Simulation summary

wurtzite AlN in P63mc, Pd_Al center, charge 0, spin 3/2, about C3v symmetry, nucleus: Al with 4 N at 1.89 to 1.91 Å, 4.98 Å from the atom with the most spin | HSE06 (remark: the isotropic part lacks core polarization) | isotropic ²⁷Al HFCC: 1.61 MHz | ²⁷Al dipolar hyperfine coupling b (A_∥ = a_iso + 2b): 0.37 MHz